Calculated properties

| compound | symmetry | system | functional | remark | result |
|---|---|---|---|---|---|
| Cs1 O11 U1 V3 | P$\bar{1}$ | - | DFT-r2SCAN | - | weighted surface energy γ̄ (Wulff shape) 0.27 J/m2; surface area fraction of the dominant form on the equilibrium crystal shape 67 %; Wulff shape flatness 3.48; elongation ratio of the Wulff shape 1.14; ECS sphericity 0.67; nanoparticle formation energy (size 5 nm) -2.685 eV per atom |
| C1 Hf3 Te1 | Cmcm | - | DFT-r2SCAN | - | weighted surface energy γ̄ (Wulff shape) 1.24 J/m2; surface area fraction of the dominant form on the equilibrium crystal shape 31 %; Wulff shape flatness 1.64; elongation ratio of the Wulff shape 1.26; ECS sphericity 0.86; nanoparticle formation energy (size 5 nm) -0.568 eV per atom |
| K2C6ON8 | Fddd | - | DFT-r2SCAN | with most of the surface rearranged | weighted surface energy γ̄ (Wulff shape) 0.42 J/m2; surface area fraction of the dominant form on the equilibrium crystal shape 57 %; Wulff shape flatness 1.26; elongation ratio of the Wulff shape 2.55; nanoparticle formation energy (size 5 nm) -0.248 eV per atom |
| Hf2Ge2SbTe | P4/nmm | - | r2SCAN+rVV10 | - | weighted surface energy γ̄ (Wulff shape) 0.58 J/m2; surface area fraction of the dominant form on the equilibrium crystal shape 70 %; Wulff shape flatness 4.74; elongation ratio of the Wulff shape 1; ECS sphericity 0.63; nanoparticle formation energy (size 5 nm) -0.522 eV per atom |
| Be1 Hf5 N3 | P3m1 | - | DFT-r2SCAN | - | weighted surface energy γ̄ (Wulff shape) 1.93 J/m2; surface area fraction of the dominant form on the equilibrium crystal shape 77 %; Wulff shape flatness 1; elongation ratio of the Wulff shape 1.08; ECS sphericity 0.86; nanoparticle formation energy (size 5 nm) -1.072 eV per atom |
| Al3 Ca1 O16 Rb1 Si5 | P$\bar{1}$ | - | r2SCAN+rVV10 | - | weighted surface energy γ̄ (Wulff shape) 0.73 J/m2; surface area fraction of the dominant form on the equilibrium crystal shape 55 %; Wulff shape flatness 2.5; elongation ratio of the Wulff shape 1.23; ECS sphericity 0.75; nanoparticle formation energy (size 5 nm) -3.062 eV per atom |
| Rb3MnRh2Sn5O16 | P-1 | - | DFT-r2SCAN | with most of the surface rearranged | weighted surface energy γ̄ (Wulff shape) 0.59 J/m2; Wulff shape flatness 2.51 |
| strontium pyroniobate | P2$_1$ | - | DFT-r2SCAN | - | weighted surface energy γ̄ (Wulff shape) 0.75 J/m2; surface area fraction of the dominant form on the equilibrium crystal shape 51 %; Wulff shape flatness 1.88 |
| DySF | P4/nmm | face: (0 0 1) | DFT-r2SCAN | - | weighted surface energy γ̄ (Wulff shape) 0.74 J/m2; surface area fraction of the dominant form on the equilibrium crystal shape 44 %; Wulff shape flatness 1.42; elongation ratio of the Wulff shape 1; ECS sphericity 0.90; nanoparticle formation energy (size 5 nm) -3.281 eV per atom |
| TiNiSi-type MnNiSi | - | - | DFT-r2SCAN | - | weighted surface energy γ̄ (Wulff shape) 1.90 J/m2; surface area fraction of the dominant form on the equilibrium crystal shape 33 %; Wulff shape flatness 1.04; elongation ratio of the Wulff shape 1.01; ECS sphericity 0.95; nanoparticle formation energy (size 5 nm) -0.349 eV per atom |
| TbLu3Fe4Si8 | Pm | face: (1 0 0) | DFT-r2SCAN | - | weighted surface energy γ̄ (Wulff shape) 1.74 J/m2; surface area fraction of the dominant form on the equilibrium crystal shape 22 %; Wulff shape flatness 1.14; elongation ratio of the Wulff shape 1.09; ECS sphericity 0.94; nanoparticle formation energy (size 5 nm) -0.378 eV per atom |
| Hf1 S3 Sn1 | Pnma | - | r2SCAN+rVV10 | - | weighted surface energy γ̄ (Wulff shape) 0.34 J/m2; surface area fraction of the dominant form on the equilibrium crystal shape 41 %; Wulff shape flatness 1.26; elongation ratio of the Wulff shape 2.44; ECS sphericity 0.80; nanoparticle formation energy (size 5 nm) -1.230 eV per atom |